First-principles data

Within r2SCAN-D4/SMD//B3LYP-D4, HF2⁻ attack, with NH4⁺, on the Si-Si bond of SiH(OH)-Si in water, at an edge site of a ten-atom Si cluster capped with H that models a Si(100) surface (reactants plus 3 explicit H2O, preformed etchant complex conc. 1 M, associative mechanism) (remark: this method missed its lab check) is found to have a free energy of activation ΔG_act (25 °C, max. rise from reactants or any prior minimum) of 62.7 kJ/mol and a log10 of the Eyring rate constant per bond (s⁻¹) at 25 °C and 1 M preassociated etchant of 1.8.

the aqueous cleavage of the Si-O bond of Si(OH)3-OSO2OH (a cluster model of SiO2 in sulfuric acid) by OH⁻ with N(CH3)4⁺ (3 further explicit waters, etchant at 1 mol/L, its parts already together, associative path) was studied in LC-ωPBE-D3(BJ)/SMD//B3LYP-D4 (remark: this method missed its lab check; rough, as its top isn't a saddle), where its free energy of activation ΔG_act (25 °C, max. rise from reactants or any prior minimum) equals 41.3 kJ/mol and its log10 of the Eyring rate constant per bond (s⁻¹) at 25 °C and 1 M preassociated etchant equals 5.6.

Within LC-ωPBE-D3(BJ)/SMD//B3LYP-D4, aqueous H2O2 with HCl oxidizing the Si-Si bond of the Si native-oxide model cluster SiH(OSiH3)2-SiH3 (3 additional explicit water molecules, 1 M preassociated etchant, single-step oxidation) (remark: this method missed its lab check) is found to have a free energy of activation ΔG_act (25 °C, max. rise from reactants or any prior minimum) of 131.2 kJ/mol and a log10 of the Eyring rate constant per bond (s⁻¹) at 25 °C and 1 M preassociated etchant of -10.2.

Within PBE0-D3(BJ)/SMD//B3LYP-D4, Si–Si scission by aqueous HF/H3O⁺ in SiH2(OH)-SiH3 (Si cluster model) (reactants plus 3 explicit H2O, preformed etchant complex conc. 1 M, associative mechanism, alt. to lowest path found) (remark: this method missed its lab check) is found to have a free energy of activation ΔG_act (25 °C, max. rise from reactants or any prior minimum) of 105.9 kJ/mol.

NH3-assisted hydrolysis of the Si–N bond in the silicon nitride cluster model Si(OH)3-NHSi(OH)3 in aqueous solution (associative alternative to the lowest reaction path identified, at 1 M etchant with 3 more explicit waters) was studied in ωB97M-V/C-PCM//B3LYP-D4 (remark: this method missed its lab check; ωB97M-V's Si-N barriers are far below those from measured etch rates), where its free energy of activation ΔG_act (25 °C, max. rise from reactants or any prior minimum) equals 78.0 kJ/mol.

Within ωB97M-V/C-PCM//B3LYP-D4, the Si–O bond-breaking reaction of HF with the titanium silicate cluster SiF3-OTi(OH)3 in water (associative pathway, 3 additional explicit waters, etchant concentration 1 mol/L) (remark: this method missed its lab check; the metal has fewer neighbors than in many solids, so may react far more easily than its film; the metal may hold too few waters; forms with a further bridge, which can be much lower, were left out) is found to have a free energy of activation ΔG_act (25 °C, max. rise from reactants or any prior minimum) of 55.9 kJ/mol and a common logarithm of the transition-state theory (TST) rate per bond per second in 1 molar etchant at 25 °C of 3.0.

Within PBE0-D3(BJ)/SMD//B3LYP-D4, the aqueous oxidation of the Ge-Si bond of GeH(SiH3)2-SiH3 (a cluster model of SiGe) by ClO⁻ (3 further explicit waters, etchant at 1 mol/L, multistep oxidation) (remark: this method missed its lab check; only the oxidant's O transfer was searched, and its Cl transfer may be much faster; ωB97M-V's barriers for Ge and SiGe are far above those from measured etch rates) is found to have a free energy of activation ΔG_act (25 °C, max. rise from reactants or any prior minimum) of 46.2 kJ/mol and a common logarithm of the transition-state theory (TST) rate per bond per second in 1 molar etchant at 25 °C of 4.7.

germanium–germanium bond cleavage of Ge(OH)3–GeH3 by HF with H3O⁺ in water, modelling germanium (reactants plus 3 explicit H2O, preformed etchant complex conc. 1 M, associative mechanism, alt. to lowest path found) was studied in LC-ωPBE-D3(BJ)/SMD//B3LYP-D4 (remark: this method missed its lab check; ωB97M-V's barriers for Ge and SiGe are far above those from measured etch rates), where its free energy of activation ΔG_act (25 °C, max. rise from reactants or any prior minimum) equals 200.9 kJ/mol.

Within LC-ωPBE-D3(BJ)/SMD//B3LYP-D4, HO2⁻ oxidation of the Si-Si bond in Si(OH)3-Si(SiH3)(GeH3)2, a cluster model of SiGe, in water (3 extra explicit H2O, [etchant] = 1 M, multistep oxidation pathway) (remark: this method missed its lab check) is found to have a free energy of activation ΔG_act (25 °C, max. rise from reactants or any prior minimum) of 60.6 kJ/mol and a common logarithm of the transition-state theory (TST) rate per bond per second in 1 molar etchant at 25 °C of 2.2.

the aqueous cleavage of the Si-Ge bond of SiH3-GeH3 (a cluster model of SiGe) by HF with H3O⁺ (3 further explicit waters, etchant at 1 mol/L, its parts already together, an alternative to the lowest path found, associative path) was studied in ωB97M-V/C-PCM//B3LYP-D4 (remark: this method missed its lab check; ωB97M-V's barriers for Ge and SiGe are far above those from measured etch rates), where its free energy of activation ΔG_act (25 °C, max. rise from reactants or any prior minimum) equals 162.5 kJ/mol.

the Mo–O bond-breaking reaction of the MoO3 model cluster MoO2(OH)-OMoO2OH with AcOH in water (3 further explicit waters, etchant at 1 mol/L, a second alternative to the lowest path found, a path on which the metal first binds the new group) was studied in r2SCAN-D4/SMD//B3LYP-D4 (remark: this method missed its lab check; the metal has fewer neighbors than in many solids, so may react far more easily than its film; the metal may hold too few waters; ωB97M-V's barriers on metals are below measured ones; forms with a further bridge, which can be much lower, were left out), where its free energy of activation ΔG_act (25 °C, max. rise from reactants or any prior minimum) equals 49.1 kJ/mol.

Within ωB97M-V/C-PCM//B3LYP-D4, the Ta–O bond-breaking step in the wet etching of Ta2O5 (modeled by the TaO(OH)2-OTaO(OH)2 cluster) by aqueous HO2⁻ with retention of the etchant's O–O bond (3 additional explicit water molecules, 1 M etchant, pathway in which the metal first binds the incoming group) (remark: this method missed its lab check; the metal has fewer neighbors than in many solids, so may react far more easily than its film; the metal may hold too few waters; ωB97M-V's barriers on metals are below measured ones; forms with a further bridge, which can be much lower, were left out) is found to have a free energy of activation ΔG_act (25 °C, max. rise from reactants or any prior minimum) of 80.4 kJ/mol and a common logarithm of the transition-state theory (TST) rate per bond per second in 1 molar etchant at 25 °C of -1.3.

the aqueous cleavage of the Si-Si bond of SiF3-SiH2PH2 (a cluster model of phosphorus-doped silicon) by HF (associative pathway, 3 additional explicit waters, etchant concentration 1 mol/L) was studied in ωB97M-V/C-PCM//B3LYP-D4 (remark: this method missed its lab check), where its free energy of activation ΔG_act (25 °C, max. rise from reactants or any prior minimum) equals 124.9 kJ/mol and its common logarithm of the transition-state theory (TST) rate per bond per second in 1 molar etchant at 25 °C equals -9.1.

the aqueous cleavage of the Si-N bond of Si(NH2)3-NH2 (a cluster model of silicon nitride) by water (4 further explicit waters, in pure water, an alternative to the lowest path found, associative path) was studied in PBE0-D3(BJ)/SMD//B3LYP-D4 (remark: this method missed its lab check; ωB97M-V's Si-N barriers are far below those from measured etch rates), where its free energy of activation ΔG_act (25 °C, max. rise from reactants or any prior minimum) equals 70.8 kJ/mol.

the aqueous cleavage of the Ge-Si bond of Ge(OH)2-Si on an edge of a ten-atom cage cut from silicon and capped with H, as on a (100) face, with Si elsewhere (a cluster model of SiGe) by water (3 further explicit waters, in pure water, direct path with no adduct) was studied in r2SCAN-D4/SMD//B3LYP-D4 (remark: this method missed its lab check; rough, as its top isn't a saddle; ωB97M-V's barriers for Ge and SiGe are far above those from measured etch rates), where its free energy of activation ΔG_act (25 °C, max. rise from reactants or any prior minimum) equals 121.6 kJ/mol and its base-10 logarithm of the per-bond Eyring rate (s⁻¹) in neat water at 25 °C equals -8.5.

acid-assisted (H3O⁺) Si–N bond breaking by H2O at SiF2-NH in the Si3N4 model ring SiF2NH(SiH2NH)3 in aqueous medium (associative pathway, 3 additional explicit waters, etchant concentration 1 mol/L) was studied in r2SCAN-D4/SMD//B3LYP-D4 (remark: this method missed its lab check; ωB97M-V's Si-N barriers are far below those from measured etch rates), where its free energy of activation ΔG_act (25 °C, max. rise from reactants or any prior minimum) equals 53.2 kJ/mol and its common logarithm of the transition-state theory (TST) rate per bond per second in 1 molar etchant at 25 °C equals 3.5.

Within ωB97M-V/C-PCM//B3LYP-D4, the aqueous-phase hydrolysis of the Si-O linkage by H3O⁺ in the SiF3-OSiH3 cluster representing SiO2 (associative pathway, 2 additional explicit waters, etchant concentration 1 mol/L) (remark: this method missed its lab check; probably too high, as the hydronium must stay beside the bond) is found to have a free energy of activation ΔG_act (25 °C, max. rise from reactants or any prior minimum) of 90.7 kJ/mol and a common logarithm of the transition-state theory (TST) rate per bond per second in 1 molar etchant at 25 °C of -3.1.

the reaction of H2O2 with SnF3–OSn(OH)3 (model compound for SnO2) in water that cleaves the Sn–O linkage but not the reagent's O–O bond (3 additional explicit water molecules, 1 M etchant, pathway in which the metal first binds the incoming group) was studied in PBE0-D3(BJ)/SMD//B3LYP-D4 (remark: this method missed its lab check; the metal has fewer neighbors than in many solids, so may react far more easily than its film; the metal may hold too few waters; ωB97M-V's barriers on metals are below measured ones; forms with a further bridge, which can be much lower, were left out), where its overall free-energy barrier ΔG‡ (25 °C, largest climb from the reactants or any earlier minimum, even an off-pathway one) equals 55.2 kJ/mol and its common logarithm of the transition-state theory (TST) rate per bond per second in 1 molar etchant at 25 °C equals 3.1.

Within ωB97M-V/SMD//B3LYP-D4, the H3PO4-assisted hydrolysis of the Si-O bond of Si(OH)F2-OH in aqueous solution (associative pathway, 3 additional explicit waters, etchant concentration 1 mol/L) (remark: this method missed its lab check) is found to have a free energy of activation ΔG_act (25 °C, max. rise from reactants or any prior minimum) of 39.9 kJ/mol, a common logarithm of the transition-state theory (TST) rate per bond per second in 1 molar etchant at 25 °C of 5.8 and a log10 of the bimolecular Eyring rate constant per bond (L mol⁻¹ s⁻¹, 25 °C, dilute limit) of 5.8.

Within PBE0-D3(BJ)/SMD//B3LYP-D4, the aqueous-phase oxidation of In(OH)2(H2O)-PH2 (a model cluster for InP) with Br2 at the In-P bond (3 extra explicit H2O, [etchant] = 1 M, multistep oxidation pathway) (remark: this method missed its lab check; rough, as its top isn't a saddle; the metal has fewer neighbors than in many solids, so may react far more easily than its film; the metal may hold too few waters; ωB97M-V's barriers on metals are below measured ones) is found to have a free energy of activation ΔG_act (25 °C, max. rise from reactants or any prior minimum) of 13.9 kJ/mol and a common logarithm of the transition-state theory (TST) rate per bond per second in 1 molar etchant at 25 °C of 10.4.

Within ωB97M-V/SMD//B3LYP-D4, the aqueous oxidation of the Si-As bond of SiF3-AsH2 (a cluster model of arsenic-doped silicon) by peracetic acid (3 extra explicit H2O, [etchant] = 1 M, multistep oxidation pathway) (remark: this method missed its lab check) is found to have a free energy of activation ΔG_act (25 °C, max. rise from reactants or any prior minimum) of 68.6 kJ/mol, a common logarithm of the transition-state theory (TST) rate per bond per second in 1 molar etchant at 25 °C of 0.8 and a log10 of the bimolecular Eyring rate constant per bond (L mol⁻¹ s⁻¹, 25 °C, dilute limit) of 0.8.

OH⁻-induced Si–Si cleavage of SiF3-SiH2SiH3 in water (cluster model for Si) (associative pathway, 3 additional explicit waters, etchant concentration 1 mol/L) was studied in PBE0-D3(BJ)/SMD//B3LYP-D4 (remark: this method missed its lab check), where its free energy of activation ΔG_act (25 °C, max. rise from reactants or any prior minimum) equals 62.4 kJ/mol and its common logarithm of the transition-state theory (TST) rate per bond per second in 1 molar etchant at 25 °C equals 1.9.

Within PBE0-D3(BJ)/SMD//B3LYP-D4, F⁻-induced Ga–N bond scission in the GaN model cluster GaCl2(H2O)-NHGa(OH)2(H2O) in water (3 additional explicit water molecules, 1 M etchant, pathway in which the metal first binds the incoming group) (remark: this method missed its lab check; the metal has fewer neighbors than in many solids, so may react far more easily than its film; the metal may hold too few waters; ωB97M-V's barriers on metals are below measured ones; forms with a further bridge, which can be much lower, were left out) is found to have a free energy of activation ΔG_act (25 °C, max. rise from reactants or any prior minimum) of 57.0 kJ/mol and a common logarithm of the transition-state theory (TST) rate per bond per second in 1 molar etchant at 25 °C of 2.8.

the wet-etch step in which aqueous F⁻ together with NH4⁺ breaks the Si-O bond of Si(OSiH3)3-OH (cluster model for SiO2) (reactants plus 3 explicit H2O, preformed etchant complex conc. 1 M, associative mechanism) was studied in LC-ωPBE-D3(BJ)/SMD//B3LYP-D4 (remark: this method missed its lab check), where its free energy of activation ΔG_act (25 °C, max. rise from reactants or any prior minimum) equals 68.4 kJ/mol and its log10 of the Eyring rate constant per bond (s⁻¹) at 25 °C and 1 M preassociated etchant equals 0.8.

the aqueous-phase oxidation of In(OH)2(H2O)-PH2 (a model cluster for InP) with H2O2 at the In-P bond (1 further explicit water, etchant at 1 mol/L, an alternative to the lowest path found, multistep oxidation) was studied in r2SCAN-D4/SMD//B3LYP-D4 (remark: this method missed its lab check; the metal has fewer neighbors than in many solids, so may react far more easily than its film; the metal may hold too few waters; ωB97M-V's barriers on metals are below measured ones), where its free energy of activation ΔG_act (25 °C, max. rise from reactants or any prior minimum) equals 87.8 kJ/mol.

the aqueous cleavage of the In-O bond of In(OH)2(H2O)-OSn(OH)3 (a cluster model of an oxide of In, Ga, Zn or Sn, such as IGZO or ITO) by F⁻ (3 additional explicit water molecules, 1 M etchant, pathway in which the metal first binds the incoming group) was studied in r2SCAN-D4/SMD//B3LYP-D4 (remark: this method missed its lab check; the metal has fewer neighbors than in many solids, so may react far more easily than its film; the metal may hold too few waters; ωB97M-V's barriers on metals are below measured ones; forms with a further bridge, which can be much lower, were left out), where its free energy of activation ΔG_act (25 °C, max. rise from reactants or any prior minimum) equals 38.5 kJ/mol and its common logarithm of the transition-state theory (TST) rate per bond per second in 1 molar etchant at 25 °C equals 6.1.

the aqueous oxidation of the Ge-Ge bond of Ge(OGeH3)(GeH3)2-GeH3 (a cluster model of germanium under its native oxide) by H2O2 (explicit solvation by 3 extra H2O, etchant conc. 1 M, nonconcerted oxidation, alternate mechanism to the lowest found) was studied in PBE0-D3(BJ)/SMD//B3LYP-D4 (remark: this method missed its lab check; ωB97M-V's barriers for Ge and SiGe are far above those from measured etch rates), where its free energy of activation ΔG_act (25 °C, max. rise from reactants or any prior minimum) equals 142.9 kJ/mol.

Within r2SCAN-D4/SMD//B3LYP-D4, the Si-N cleavage reaction in the SiN_x wet etch by aqueous H3PO4 (model cluster Si(NH2)2(OH)-NHSiH3) (associative pathway, 6 additional explicit waters, etchant concentration 1 mol/L) (remark: this method missed its lab check; probably overstates the barrier, as another protonated group would leave first; another path, with a much lower barrier, may be taken instead; ωB97M-V's Si-N barriers are far below those from measured etch rates) is found to have a free energy of activation ΔG_act (25 °C, max. rise from reactants or any prior minimum) of 45.9 kJ/mol and a common logarithm of the transition-state theory (TST) rate per bond per second in 1 molar etchant at 25 °C of 4.8.

Within ωB97M-V/C-PCM//B3LYP-D4, the aqueous reaction of water with the SiO2 model cluster Si(OSiH3)F2-OSiH3 that breaks the Si–O bond (no further explicit waters, etchant at 1 mol/L, an alternative to the lowest path found, associative path) (remark: this method missed its lab check) is found to have a free energy of activation ΔG_act (25 °C, max. rise from reactants or any prior minimum) of 126.8 kJ/mol.

Within LC-ωPBE-D3(BJ)/SMD//B3LYP-D4, Si-Si scission by HF(aq) (Si model cluster: SiF3-SiH2OH) (associative pathway, 3 additional explicit waters, etchant concentration 1 mol/L) (remark: this method missed its lab check) is found to have an overall free-energy barrier ΔG‡ (25 °C, largest climb from the reactants or any earlier minimum, even an off-pathway one) of 105.9 kJ/mol and a common logarithm of the transition-state theory (TST) rate per bond per second in 1 molar etchant at 25 °C of -5.8.

Within PBE0-D3(BJ)/SMD//B3LYP-D4, HF2⁻-driven scission of the Si–P bond of Si(OH)3–PH2, a cluster model of P-doped silicon, in aqueous solution (associative pathway, 3 additional explicit waters, etchant concentration 1 mol/L) (remark: this method missed its lab check) is found to have a free energy of activation ΔG_act (25 °C, max. rise from reactants or any prior minimum) of 52.6 kJ/mol and a common logarithm of the transition-state theory (TST) rate per bond per second in 1 molar etchant at 25 °C of 3.6.

H2O2-mediated oxidation of the SiGe model compound Ge(GeH3)(SiH3)2–H at the Ge–H bond in water (single-step oxidation in 1 M etchant, 3 extra water molecules treated explicitly) was studied in LC-ωPBE-D3(BJ)/SMD//B3LYP-D4 (remark: this method missed its lab check; B3LYP-D4 and ωB97M-V disagree, so the saddle may be misplaced; ωB97M-V's barriers for Ge and SiGe are far above those from measured etch rates), where its free energy of activation ΔG_act (25 °C, max. rise from reactants or any prior minimum) equals 181.6 kJ/mol and its common logarithm of the transition-state theory (TST) rate per bond per second in 1 molar etchant at 25 °C equals -19.0.